First-principles data

compound & space group & system & theory & work function [eV] \\
\hline
CaPtGeSi2 & I4mm & (100) surface, 8.5 Å film & LDA & 4.44 \\
Si3C & Cmcm & (001) surface, 8.3 Å film & PBEsol & 4.80 \\
Zr5MoRh4 & P4/mmm & (110) surface, 4.7 Å film & PBEsol & 3.87 \\
Y5InAl4 & P4/mmm & (110) surface, 5.1 Å film & HSE06 & 3.13 \\
Ir2CoAl4 & R-3m & (0001) surface, 19.9 Å film & r2SCAN+rVV10 & 4.58 \\
Sc$_{3}$AsTe (010) surface & P2$_{1}$/m, no. 11 & 7.9-Å-thick slab & HSE06 & 3.52 \\
NiCo$_{5}$Rh (11$\bar{2}$0) surface & R3m, no. 160 & 6.3-Å-thick slab & N12 & 4.17 \\
Al$_{3}$CuMg$_{3}$Ge$_{2}$ (10$\bar{1}$0) surface & P$\bar{6}$2m, no. 189 & 17.4-Å-thick slab & LDA & 4.09 \\
Pt$_{2}$YGe (001) surface & Pnma, no. 62 & 8.3-Å-thick slab & HISS & 3.77 \\
SnNiNb (110) surface & F$\bar{4}$3m, no. 216 & 8.4-Å-thick slab & LDA & 4.70 \\
AgPtRu$_{2}$ (11$\bar{2}$0) surface & R3m, no. 160 & 6.8-Å-thick slab & r2SCAN+SOC & 4.51 \\
SnInSb (11$\bar{2}$0) surface & R3m, no. 160 & 4.2-Å-thick slab & HSE06 & 4.55 \\
Pt$_{2}$Co (100) surface & I4/mmm, no. 139 & 4.0-Å-thick slab & r2SCAN+rVV10 & 4.77 \\
In$_{4}$IrCa (001) surface & Pmma, no. 51 & 22.3-Å-thick slab & HSE06 & 3.46 \\
PdNb (110) surface & P4/mmm, no. 123 & 5.9-Å-thick slab & TASK & 3.90 \\
Al$_{2}$Nb$_{3}$ (100) surface & P4/mbm, no. 127 & 7.0-Å-thick slab & AM05 & 3.77 \\